- low-density a-InGaZnO$_4$ (ρ = 5.24 g/cm³), In atom (neighbours O at 2.03, 2.05, 2.08, 2.11 and 2.54 Å; nearest metal Zn at 3.05 Å; 3.33 Å from the defect) at an O vacancy (charge +1; the missing O was bonded to 3 In and 1 Zn; nearest metals In at 1.6 Å, In at 2.0 Å, In at 2.8 Å, Zn at 2.8 Å and Zn at 3.3 Å): r²SCAN (remark: not checked against measurements; a learned potential made the glass; this method's Ga and In couplings were 30 to 70% too small in two measured radicals; the isotropic part lacks core polarization; this form is never the stable one in HSE06) ¹¹⁵In isotropic hyperfine coupling constant 48.4 MHz, ¹¹⁵In hyperfine coupling tensor principal component (smallest in magnitude) 46.0 MHz, principal ¹¹⁵In hyperfine coupling constant of intermediate magnitude 46.5 MHz, ¹¹⁵In hyperfine coupling tensor principal component (largest in magnitude) 52.8 MHz
- wurtzite GaN in P6$_3$mc, cobalt at the gallium position, charge -1, spin 3/2, about C3v symmetry, nucleus: Ga with 4 N at 1.95 to 1.97 Å, 5.17 Å from the atom with the most spin: HSE06 nuclear quadrupole coupling constant (NQCC) of gallium-69 5.94 MHz, η$_Q$ 0.00, atomic spin population (Voronoi partitioning) 0.001 electrons
- wurtzite AlN in P6$_3$mc, germanium at the aluminum position, M$_{tot}$ = 0 μ_B at q = +1, M$_{tot}$ = 1 μ_B at q = 0: r²SCAN (remark: one charge is never the lowest (negative U); such values missed their lab check) E(q = +1, R$_{eq}$ of q = 0) − E(q = +1, R$_{eq}$ of q = +1) 1.51 eV, electron–phonon coupling strength (Huang–Rhys factor) in charge state +1, from the geometry of charge state 0 28, effective phonon energy ħΩ in charge state +1, along the +1/0 configuration coordinate 49 meV, effective phonon energy ħΩ in charge state 0, along the +1/0 configuration coordinate 42 meV, emission bandwidth at 0 K for hole capture by a center of charge 0 0.67 eV
- isolated neutral Br–Ag atom pair, most stable electronic state found, E = 0 for the dissociated atoms: scalar-relativistic LDA (remark: not checked against measurements) interatomic potential energy U(r) at r = 0.7 Å 792.6 eV, interatomic potential energy U(r) at r = 0.8 Å 486.4 eV, interatomic potential energy U(r) at r = 0.9 Å 296.2 eV, interatomic potential energy U(r) at r = 1 Å 179.9 eV, interatomic potential energy U(r) at r = 1.1 Å 110.5 eV, interatomic potential energy U(r) at r = 1.2 Å 68.50 eV
- hydroxylated monoclinic HfO2(-111), with 2.3 terminal OH and 2.3 bridging OH per nm², C atom (in C13H17Hf; bonded to 3 H and Hf) of the adsorbed product of the step O-H* + Hf(MeCp)2Me(OMe) → O-Hf(MeCp)2Me* + MeOH, coverage 0.76 per nm²: HSE06 ΔSCF on r2SCAN+rVV10 geometries (remark: not checked against measurements; the product may have lower forms) core-level C 1s binding-energy shift (relative to C bonded to 3 H and Hf in gaseous Hf(MeCp)2Me(OMe)) -0.10 eV
- OSG (SiCOH) with two methyl groups per three Si atoms (modeled as Si$_{27}$C$_{18}$O$_{45}$H$_{54}$), one HF molecule, bottleneck of one cell, d(center–nearest atom) = 2.19 Å in the unperturbed host, guest–host d$_{min}$ = 1.87 Å for H···H: transition-state theory on r2SCAN+rVV10 (remark: not checked against measurements; the glass is a bond-switching model; a lower path may be missing; uncertain by an order of magnitude or more; a real film may be far more permeable) log10 of that cell's dilute-gas permeability in mol/(m s Pa) at 200 °C -11.1, log10 of that cell's dilute-gas permeability in mol/(m s Pa) at 400 °C -11.6
- tungstenite (WS$_2$) in P6$_3$/mmc, chlorine at the sulfur position complexed with nitrogen at the sulfur position, 2H phase, at the experimental lattice parameters, q = 0: r²SCAN (remark: such values missed their lab check, which had only other elements) initial-state W 4f BE shift vs. the perfect crystal (avg. of 3 atoms, 1.8 Å from defect center) 0.28 eV, initial-state S 2p BE shift vs. the perfect crystal (avg. of 5 atoms, 3.3 Å from defect center) 0.00 eV, initial-state S 2p BE shift vs. the perfect crystal (avg. of 6 atoms, 3.7 Å from defect center) 0.02 eV, initial-state W 4f BE shift vs. the perfect crystal (avg. of 5 atoms, 4.8 Å from defect center) -0.04 eV
- SiO$_2$ on strained Si$_{0.75}$Ge$_{0.25}$(001) lattice-matched in plane to Si, O atom (bonded to 2 Si at 1.61 to 1.63 Å with an angle of 166°; 1.6 Å from the defect's centre; 0.4 Å into the amorphous SiO2 from the interface) at a Si dangling bond (backed by two Si and one O) (charge 0; spin moment 1 μB; 0.8 Å into the Si0.75Ge0.25 from the interface) in a stack: HSE06 (remark: one small model of the interface; the alloy is an ordered stand-in) ground-state IAO charge of O -0.90 e
- surface reaction SiHOCH(CH$_2$N(CH$_3$)$_2$)(CH$_3$)(ads) → SiOCH(CH$_2$N(CH$_3$)$_2$)(CH$_3$)(ads) + H(ads) on Cu(111): harmonic transition-state theory on optB88-vdW//rev-vdW-DF2 (remark: the same calculation in rev-vdW-DF2 missed its lab check on barriers; a lower path, on which other bonds change too, may exist) log10 of the forward rate constant in s⁻¹ at 200 °C 6.9, log10 of the forward rate constant in s⁻¹ at 300 °C 8.0, log10 of the forward rate constant in s⁻¹ at 400 °C 8.8, log10 k$_b$ (s⁻¹ per site, unit coverages) at 300 °C 10.1
- polar orthorhombic (Pca21) Hf$_{0.5}$Zr$_{0.5}$O$_2$ with Zn on 9.38% of the cation sites and compensating vacancies on 4.69% of the O sites, σ = 0, single SQS configuration, Zr$_{15}$Hf$_{14}$Zn$_3$O$_{61}$: HSE06 on r2SCAN+rVV10 geometries (remark: not checked against measurements) computed band gap E$_g$ (counting any defect levels) 5.03 eV
- ScCd3 in P63/mmc, r2SCAN structure: PBEsol ρ₀λ product along a (constant mean free path approximation) 14.6 ×10⁻¹⁶ Ω m², c-axis ρ₀λ figure of merit in the constant-mean-free-path approximation 13.1 ×10⁻¹⁶ Ω m², resistivity-mean free path product ρλ in the constant-λ approximation (from the orientationally averaged conductivity) 14.0 ×10⁻¹⁶ Ω m²
- HfSi(101) slab in Pnma, outer planes as cut: Hf/HfSi/Si/Si at depths of 0.0/1.1/1.5/2.3 Å, axes: 6.9 × 3.8 × 5.2 Å: RPBE//rev-vdW-DF2 (remark: not checked against measurements) work function Φ 3.06 eV
- the gas-phase dissociative electron attachment e⁻ + CH3CF3 → CF3CH2⁻ + H, parent molecule: 1,1,1-trifluoroethane: B2GP-PLYP-D3(BJ)//ωB97X-D3(BJ) (remark: not checked against measurements) 0 K thermochemical limit for the reaction 3.03 eV
- amorphous SiO2 with 4.1 OH per nm², reaction O-[C3H9Si]* + Mo(NMe2)4 → O-Mo(NMe2)3* + [C3H9Si]NMe2 (Mo(NMe2)4 = tetrakis(dimethylamido)molybdenum) at a full inhibitor layer of (dimethylamino)trimethylsilane (bound by SiMe3(NMe2) + H* → SiC3H9* + C2H7N; 2.8 per nm²), less one molecule per cell,, 1.45 nm² cell: rev-vdW-DF2//r2SCAN+rVV10 (remark: not checked against measurements; one patch of a glass that a learned potential made; the slab has a lower form) ΔE$_r$ for forming the adsorbed products from the non-interacting reactants 1.35 eV
- SiCl4 adsorbed on bare rutile TiO2(110), coverage 0.87 per nm², intact: r2SCAN+rVV10 (remark: at best metastable, as a reacted form is lower in r2SCAN+rVV10) Bader charge on the adsorbate (net, positive for electron loss) 0.05 e, vacuum level shift upon adsorption -0.55 eV
- amorphous Ru$_{65}$C$_{35}$ (a-Ru$_{65}$C$_{35}$), melt-quenched, frozen ions: r2SCAN + Kubo-Greenwood on PBEsol geometries (remark: this method missed its lab check on glasses; some light atoms bonded to each other; not fully relaxed; a learned potential made the glass) ρ$_{res}$ 134 μΩ·cm
- reaction HCl* + O* → OH* + Cl* on Al/Co-terminated CoAl(110): r2SCAN+rVV10//rev-vdW-DF2 (remark: not checked against measurements; the slab's lower magnetic state isn't used) reaction energy for separately adsorbed reactants and products -1.71 eV
- detachment of CH$_2$CHCCH$_2$ from surface-bound Mo(CH$_2$CHCCH$_2$), with both CH$_2$CHCCH$_2$ and Mo staying adsorbed, on Mo(110): RPBE//rev-vdW-DF2 (remark: this method puts whole depositions too far uphill; a bond is so stretched that an adsorbate may be little more than its pieces) reaction energy for separately adsorbed reactants and products -0.44 eV
- 180° DW on (11-20) in wurtzite-type Al$_{0.417}$In$_{0.583}$N, {11-20} inversion domain boundary, 240 sites, one random draw of the alloy disorder: r2SCAN on r2SCAN+rVV10 geometries (remark: not checked against measurements) E$_{DW}$ 285 mJ/m², average domain wall migration barrier per unit area for a one-step advance of a flat wall 286 mJ/m²
- Si-C bond-breaking step in wet etching of low-k OSG (modeled by the Si(OH)$_2$F-CH$_3$ cluster) by aqueous F⁻, explicit solvation by 3 further H2O, 1 mol dm⁻³ etchant, by an associative mechanism: B3LYP-D4/C-PCM (remark: this method missed its lab check) ΔG at 25 °C from the lower to the upper of the two points defining the ωB97M-V barrier 192.5 kJ/mol
- one Fe atom on free-standing graphene with a six-atom hole (one ring) whose 6 rim atoms each carry one F: rev-vdW-DF2 on r2SCAN+rVV10 geometries (remark: the same calculation in r2SCAN+rVV10 missed its lab check) energy at the penetration transition state, referenced to the free atom -0.34 eV, transition-state energy for passing through the sheet, relative to an adatom on the pristine sheet 0.20 eV
- 2H-WSe2 in P63/mmc, B on W's site: HSE06 (remark: not checked against measurements) emission FWHM at 300 K for electron capture in charge state 0 0.18 eV
- MoO$_2$Cl$_2$ + Zn(C$_2$H$_5$)$_2$ → MoO$_2$(C$_2$H$_5$)Cl + Zn(C$_2$H$_5$)Cl (gas-phase ligand exchange): transition-state theory with Eckart tunneling on ωB97M-V//ωB97X-D3(BJ) (remark: not checked against measurements) log10 of the bimolecular rate constant in cm³/(molecule·s) at 100 °C (high-pressure limit) -16.7, log10 of the bimolecular rate constant in cm³/(molecule·s) at 200 °C (high-pressure limit) -16.6, log10 of the bimolecular rate constant in cm³/(molecule·s) at 300 °C (high-pressure limit) -16.4, log10 of the bimolecular rate constant in cm³/(molecule·s) at 400 °C (high-pressure limit) -16.3
- process Mo(NH$_2$)F$_3$(a) → Mo(HF)(NH)F$_2$(a) on a β-Mo$_2$N(001) slab terminated by Mo/N: RPBE//rev-vdW-DF2 (remark: only an estimate, as no saddle converged) forward activation barrier from the adsorbed reactant 2.00 eV